1. methylated amorphous SiO2 with 2.8 × 10¹⁴ Si-CH3/cm² and 1.4 × 10¹⁴ OH/cm² (SiOCH model), reaction O-H* + Ru(EtCp)(NC4H4) → O-Ru(EtCp)* + pyrrole (Ru(EtCp)(NC4H4) = (ethylcyclopentadienyl)(pyrrolyl)ruthenium), in-plane cell area 1.45 nm², pressure of the gas 10 Pa: transition-state theory on optB88-vdW//r2SCAN+rVV10 (remark: r2SCAN+rVV10 missed its lab check on sticking probabilities; one patch of a glass that a learned potential made; the slab may have a lower form) lg(r_net / s⁻¹) per site, competing pathways excluded, T = 150 °C -6.0, lg(r_net / s⁻¹) per site, competing pathways excluded, T = 250 °C -4.1, lg(r_net / s⁻¹) per site, competing pathways excluded, T = 350 °C -2.9, lg(r_net / s⁻¹) per site, competing pathways excluded, T = 450 °C -2.2